Within TPSS, cubic SnSO (P213) (remark: doubtful: it includes the strain energy of another functional's geometry) is found to have an energy of mixing from SnO2 and SnS2 in the Pa-3 structure of 59.89 meV/atom.